Calculated properties

Q: What does rev-vdW-DF2 give for a two-dimensional (2D) nanosheet of CrOBr (#59) (thickness of 2 layers)?
A: The mean NN distance is 2.140 Å, the geometric thickness (center to center of the outermost atoms) is 13.63 Å and the average interlayer distance d is 8.265 Å.

Q: What does DFT (PBE) give for a Mn(111) slab (#225) (film thickness 6.1 Å) (remark: doubtful)?
A: The mean NN distance is 2.420 Å, the slab thickness d between the centres of the outermost atoms is 3.903 Å and the shortest interatomic distance is 2.420 Å.

Q: What does DFT (PBEsol) give for the (001) surface of rock-salt TiN (Fm-3m) (6.3 Å film)?
A: The mean NN distance is 2.041 Å, the slab thickness d between the centres of the outermost atoms is 4.347 Å and the shortest interatomic distance is 1.974 Å.

Task: estimate the DFT (PBEsol) result for the (110) surface of CrRuCuIn (P4mm) (6.8 Å film) (remark: not the ground state; doubtful).
Answer: mean NN distance 2.531 Å, slab thickness d between the centres of the outermost atoms 5.020 Å and shortest interatomic distance 2.382 Å

Q: What does PBE+D3(BJ) give for a two-dimensional (2D) nanosheet of ZrTi$_{2}$SnTe$_{8}$ (#10) (thickness of 2 layers)?
A: The mean NN distance is 2.791 Å, the geometric thickness (center to center of the outermost atoms) is 10.10 Å and the average interlayer distance d is 6.480 Å.

Task: estimate the r²SCAN+D3(BJ) result for a two-dimensional (2D) nanosheet of 3R-NbS$_{2}$ (thickness of 2 layers).
Answer: mean NN distance 2.472 Å, geometric thickness (center to center of the outermost atoms) 9.188 Å and average interlayer distance d 6.082 Å

Q: What does DFT (PBE) give for a slab model of the (11-20) surface of TiCu (thickness ~8 Å, Nb replacing the outermost Ti atoms)?
A: The mean NN distance is 2.521 Å and the geometric thickness (center to center of the outermost atoms) is 6.766 Å.

Task: estimate the rev-vdW-DF2 result for a two-dimensional (2D) nanosheet of ZrTi$_{2}$SnS$_{8}$ (#3) (1-layer).
Answer: mean NN distance 2.454 Å, geometric thickness (center to center of the outermost atoms) 2.958 Å, unit-cell parameter a 6.107 Å and unit-cell parameter b 7.129 Å

Task: estimate the DFT (PBEsol) result for a TiTaO$_{4}$(010) slab (#65) (film thickness 6.7 Å).
Answer: mean NN distance 1.937 Å, slab thickness d between the centres of the outermost atoms 6.250 Å and shortest interatomic distance 1.895 Å

Task: estimate the DFT (PBEsol) result for an ordered GeS$_{0.4}$Te$_{0.6}$(010) slab (#8) (film thickness 4.0 Å).
Answer: mean NN distance 2.531 Å, slab thickness d between the centres of the outermost atoms 2.133 Å and shortest interatomic distance 2.400 Å

Task: estimate the DFT (PBEsol) result for a (110) film of Ra (about 11 Å thick, with Mo for the outermost Ra).
Answer: mean NN distance 3.422 Å, geometric thickness (center to center of the outermost atoms) 4.605 Å and nearest-neighbour separation between a substitutional atom and the host film 3.422 Å

Task: estimate the DFT (PBE) result for a Cu$_{3}$In$_{2}$AlO$_{6}$(100) slab (#12) (film thickness 7.1 Å).
Answer: mean NN distance 1.867 Å, slab thickness d between the centres of the outermost atoms 6.473 Å and shortest interatomic distance 1.809 Å

Q: What does DFT-LDA give for a ZrSiS(100) slab (#129) (film thickness 7.0 Å)?
A: The mean NN distance is 2.491 Å, the slab thickness d between the centres of the outermost atoms is 5.699 Å and the shortest interatomic distance is 2.416 Å.

Task: estimate the DFT (PBEsol) result for the (100) surface of GeSc2SeTe3 (Imm2) (14.3 Å film).
Answer: mean NN distance 2.699 Å, slab thickness d between the centres of the outermost atoms 12.12 Å and shortest interatomic distance 2.531 Å

Q: What does PBE+D3(BJ) give for a two-dimensional (2D) nanosheet of 1T-TaS$_{2}$ (thickness of 4 layers)?
A: The mean NN distance is 2.467 Å, the geometric thickness (center to center of the outermost atoms) is 20.48 Å and the average interlayer distance d is 5.793 Å.

Task: estimate the DFT (PBE) result for a slab model of the (100) surface of TiAl$_{3}$ (thickness ~10 Å, Ga replacing the outermost Al atoms).
Answer: mean NN distance 2.720 Å, geometric thickness (center to center of the outermost atoms) 7.773 Å and nearest-neighbour separation between a substitutional atom and the host film 2.705 Å